Simulation summary

1. Ti3AlC [#166], Al-site Sn, 1 in 7: r2SCAN meta-GGA near-Fermi-level density of states (DOS, window half-width ≈ 0.4 eV) 0.693 states/eV per atom